SnGa4PdPa (P4/mmm), reactions: hydrogen, pH: 0, face: (0 0 1) by RPBE → RPBE limiting potential for the hydrogen evolution reaction -0.40 V, RPBE Gibbs free energy of hydrogen adsorption ΔG_H 0.40 eV